Simulation summary

Within HSE, Sr4Ni4SbAs3N2 in P1, #1 (remark: doubtful: it includes the strain energy of another functional's geometry) is found to have a formation energy referenced to the C2/m phases of Sr2Ni2As2N and Sr2Ni2Sb2N of 10.32 meV per atom.
Within r2SCAN+rVV10, Sr4Ni4Sb3AsN2 in P1, #1 (remark: doubtful: it includes the strain energy of another functional's geometry) is found to have a formation energy referenced to the C2/m phases of Sr2Ni2As2N and Sr2Ni2Sb2N of 11.00 meV per atom.